First-principles data

formula	space group	case	method	specific surface energy [J/m²]
C2 Ti1 V1(11-20) slab	R-3m, No. 166	6.0-Å-thick slab	MACE-MPA-0 (machine-learned potential)	2.93